We ran SOGGA on AlCoNiTa (1 1 0) (F-43m) (6.3 Å film) and found that its density of states within about 0.2 eV of the Fermi level is 0.690 states/eV per atom.
When CdPSSe2 (C2/m) is calculated with r²SCAN+D3(BJ), the volume is 23.9 Å³/atom.